Simulation summary

At the r²SCAN+rVV10 level, the reaction O-[C2H6ClSi]* + HfCl4 → O-HfCl3* + [C2H6ClSi]Cl at a full inhibitor layer of dichlorodimethylsilane (bound by SiMe2Cl2 + H* → SiC2H6Cl* + HCl; 2.8 per nm²) on a-SiO₂ with an OH site density of 4.1 sites/nm² (supercell area of 1.45 nm²) (remark: one patch of a glass that a learned potential made; the slab has a lower form) shows a Bader charge of the reacting O atom at the transition state of -1.54 e, a Bader charge of the reacting Si atom at the transition state of 2.87 e, a Bader charge of the reacting Hf atom at the transition state of 2.50 e and a Bader charge of the reacting Cl atom at the transition state of -0.71 e.